Computed values

HSE gives a gallium–arsenic defect pair (Ga_As–As_Ga) in zinc blende GaAs (F-43m, cubic) (charge +1, spin 1/2, about Cs symmetry, nucleus: As with 4 Ga at 2.45 to 2.46 Å, 8.0 Å from the atom with the most spin, mean of 2 alike) (remark: probably depends on the cell's size; sensitive to the k-mesh; rough, as it's sensitive to the k-mesh) an eQV_zz/h at the ⁷⁵As nucleus of -7.69 MHz and an asymmetry of the EFG tensor of 0.67.

PBEsol on HSE06 geometries gives a gallium–arsenic defect pair (Ga_Si–As_Si) in α-quartz SiO₂ (charge +1, spin 1/2, about C1 symmetry, nucleus: As with 4 O at 1.65 to 1.68 Å, part of the defect, 4.39 Å from the atom with the most spin) (remark: HSE06, which gave the structure, may spread the hole too far) an eQV_zz/h at the ⁷⁵As nucleus of -38.4 MHz and a spin density integrated over the atom's Voronoi cell of 0.000 electrons.